| Formula | System | expt. | Method | Computed bandgap [eV] |
|---|---|---|---|---|
| niobium (Nb) | +2% biaxial strain in the (001) plane | unstrained Nb (Im-3m): band gap 0 eV (a metal, no gap) | HSE | 0.0 |